Computed values

When a neutral Ne atom interacting with a neutral In atom in vacuum (lowest electronic state found, relative to the separate atoms) is calculated with scalar-relativistic r2SCAN (remark: not checked against measurements), the interaction energy (3 Å apart) is 0.013 eV. When an isolated pair of neutral Co and Cs atoms (lowest electronic state found, relative to the separate atoms) is calculated with scalar-relativistic CCSD(T) (remark: not checked against measurements), the interaction energy (1.6 Å apart) is 9.702 eV, the interaction energy (2.2 Å apart) is 0.475 eV and the interaction energy (2.4 Å apart) is -0.132 eV. We ran scalar-relativistic ωB97M-V on an isolated pair of neutral B and Ge atoms (lowest electronic state found, relative to the separate atoms) (remark: not checked against measurements) and found that its interaction energy (0.1 Å apart) is 11158.9 eV, its interaction energy (0.125 Å apart) is 7735.7 eV, its interaction energy (0.15 Å apart) is 5591.6 eV, its interaction energy (0.2 Å apart) is 3172.7 eV, its interaction energy (0.25 Å apart) is 1967.6 eV and its interaction energy (0.3 Å apart) is 1314.4 eV. When a neutral Fe atom interacting with a neutral Zr atom in vacuum (lowest electronic state found, relative to the separate atoms) is calculated with scalar-relativistic MP2 (remark: not checked against measurements; less sure, as one determinant describes the pair poorly; far from CCSD(T), as second order isn't enough), the interaction energy (1.2 Å apart) is 24.27 eV, the interaction energy (1.3 Å apart) is 8.545 eV, the interaction energy (1.5 Å apart) is -6.514 eV, the interaction energy (1.6 Å apart) is -8.579 eV and the interaction energy (1.8 Å apart) is -6.340 eV. When an isolated pair of neutral Cl and Sr atoms (lowest electronic state found, relative to the separate atoms) is calculated with scalar-relativistic CCSD(T) (remark: not checked against measurements), the interaction energy (2.2 Å apart) is -2.975 eV. We ran scalar-relativistic PBE0 on a neutral Mg atom interacting with a neutral As atom in vacuum (lowest electronic state found, relative to the separate atoms) (remark: not checked against measurements) and found that its interaction energy (1.8 Å apart) is 2.860 eV, its interaction energy (2 Å apart) is 0.707 eV, its interaction energy (2.2 Å apart) is -0.162 eV and its interaction energy (2.4 Å apart) is -0.581 eV. We ran scalar-relativistic ωB97M-V on a neutral Rb atom interacting with a neutral Tl atom in vacuum (lowest electronic state found, relative to the separate atoms) (remark: not checked against measurements) and found that its interaction energy (0.35 Å apart) is 10199.9 eV, its interaction energy (0.4 Å apart) is 7044.6 eV, its interaction energy (0.45 Å apart) is 4958.0 eV, its interaction energy (0.5 Å apart) is 3531.8 eV, its interaction energy (0.6 Å apart) is 1921.5 eV and its interaction energy (0.7 Å apart) is 1129.5 eV. We ran scalar-relativistic Hartree-Fock on a neutral Ag atom interacting with a neutral Au atom in vacuum (lowest electronic state found, relative to the separate atoms) (remark: not checked against measurements) and found that its interaction energy (0.4 Å apart) is 8243.2 eV, its interaction energy (0.45 Å apart) is 5733.2 eV, its interaction energy (0.5 Å apart) is 4112.1 eV, its interaction energy (0.6 Å apart) is 2270.0 eV, its interaction energy (0.7 Å apart) is 1306.7 eV and its interaction energy (0.8 Å apart) is 767.6 eV.